formula, space group, system, theory, theoretical Eg [eV]
PbTiCl3I3, -, nanosheet, PBEsol, 1.31
PbTiO3, R3m, +2% uniaxial strain along [0001], PBEsol0, 4.09
CsTlCl2, P-3m1, on the lattice of CsTlBr2, PBEsol, 3.36
PbHgS2, P-6m2, -, HSE06, 0.00
CdPb5S6, Cmm2, on the lattice of CdSn5S6, HSE06@PBE, 0.48
MgCdZnO3, P3m1, -1.5% uniaxial strain along [1-100], PBE0, 3.20
Ta2SSe3, Pm, -, TPSS, 0.00
Cu8SbAs3, Amm2, -1% biaxial strain in the (010) plane, PBEsol, 0.00